Simulation summary

- rhombohedral Al₆AuGd₂Si₄ (space group #166): DFT (r2SCAN) NN Al–Si separation 2.50 angstrom, NN Au–Al separation 2.55 angstrom, NN Gd–Si separation 2.98 angstrom
- hexagonal Pb₃Tl₅Cl₁₂ (space group #189): r2SCAN+rVV10 NN Pb–Cl separation 2.85 angstrom, NN Tl–Cl separation 3.02 angstrom
- monoclinic Ti₅HfN₆ (space group #12): DFT (r2SCAN) NN Ti–N separation 2.09 angstrom, NN Hf–N separation 2.18 angstrom
- monoclinic FeP₄ (space group #14): DFT (r2SCAN) shortest P–P bond length 2.17 angstrom, NN Fe–P separation 2.27 angstrom
- rhombohedral CeFrTe₂ (space group #166): r2SCAN+rVV10 NN Ce–Te separation 3.22 angstrom, NN Fr–Te separation 3.88 angstrom
- orthorhombic Ir₂ZrY₂ (space group #71): DFT (r2SCAN) shortest Ir–Ir bond length 2.60 angstrom, NN Zr–Ir separation 2.66 angstrom, NN Y–Ir separation 3.06 angstrom
- Ba4Sr2Y3Sb3O18 (space group P1): DFT (r2SCAN) NN Sb–O separation 1.98 angstrom, NN Y–O separation 2.21 angstrom, NN Sr–O separation 2.64 angstrom, NN Ba–O separation 2.68 angstrom
- monoclinic In₂PbK₂O₆ (space group #12): DFT (r2SCAN) NN Pb–O separation 2.19 angstrom, NN In–O separation 2.20 angstrom, NN K–O separation 2.74 angstrom
- orthorhombic Pd₂La₂Ge₃ (space group #63): DFT (r2SCAN) shortest Ge–Ge bond length 2.52 angstrom, NN Pd–Ge separation 2.63 angstrom, NN La–Pd separation 3.10 angstrom, NN La–Ge separation 3.13 angstrom
- triclinic BiNiO₅As (space group #2): r2SCAN+U NN As–O separation 1.68 angstrom, NN Ni–O separation 2.04 angstrom, NN Bi–O separation 2.11 angstrom
- hcp Re: DFT (r2SCAN) shortest Re–Re bond length 2.74 angstrom
- TiMn3 (space group Cm): DFT (r2SCAN) shortest Mn–Mn bond length 2.37 angstrom, NN Ti–Mn separation 2.75 angstrom
- orthorhombic NiFe₃V₁₂ (space group #47): DFT (r2SCAN) shortest V–V bond length 2.30 angstrom, NN V–Fe separation 2.58 angstrom, NN V–Ni separation 2.60 angstrom
- cubic AlZnPtTi (space group #216): DFT (r2SCAN) NN Pt–Al separation 2.69 angstrom, NN Ti–Zn separation 2.69 angstrom
- orthorhombic TiHfK₂O₅ (space group #36): DFT (r2SCAN) NN Ti–O separation 1.72 angstrom, NN Hf–O separation 2.00 angstrom, NN K–O separation 2.58 angstrom
- monoclinic La₅SrN₆ (space group #12): DFT (r2SCAN) NN La–N separation 2.52 angstrom, NN Sr–N separation 2.75 angstrom
- tetragonal Sn₂Pt₉Zr (space group #123): DFT (r2SCAN) shortest Pt–Pt bond length 2.82 angstrom, NN Zr–Pt separation 2.82 angstrom, NN Pt–Sn separation 2.84 angstrom
- tetragonal Ir₂MoTa (space group #123): DFT (r2SCAN) NN Mo–Ir separation 2.78 angstrom, NN Ta–Ir separation 2.78 angstrom
- B2 CdTm: DFT (r2SCAN) NN Tm–Cd separation 3.18 angstrom
- monoclinic BiPd₆Ca₂ (space group #12): DFT (r2SCAN) NN Pd–Bi separation 2.65 angstrom, NN Ca–Pd separation 3.00 angstrom
- triclinic SnNi₂Na₃O₆ (space group #2): r2SCAN+U NN Ni–O separation 1.95 angstrom, NN Sn–O separation 2.04 angstrom, NN Na–O separation 2.29 angstrom
- monoclinic C₁₀H₁₄N₂O₆ (space group #5): r2SCAN+rVV10 NN H–O separation 0.98 angstrom, NN C–H separation 1.08 angstrom, NN C–O separation 1.22 angstrom, NN C–N separation 1.36 angstrom
- Rb3YPu2O9 (space group P3m1): DFT (r2SCAN) NN Pu–O separation 1.99 angstrom, NN Y–O separation 2.22 angstrom, NN Rb–O separation 3.03 angstrom
- monoclinic Pd₂Ni₃Fe₂ (space group #12): DFT (r2SCAN) NN Fe–Ni separation 2.49 angstrom, NN Ni–Pd separation 2.56 angstrom